Simulation summary

## CaLa12Co6 in Im-3
r2SCAN meta-GGA results
distance between nearest cobalt atoms: 2.27 angstrom
nearest-neighbour La–Co distance: 2.74 angstrom
nearest-neighbour Ca–La distance: 3.88 angstrom

## orthorhombic Ru6Sc5Sb in Immm
r2SCAN meta-GGA results
worst-axis ρ0λ: 23.4 ×10⁻¹⁶ Ω m²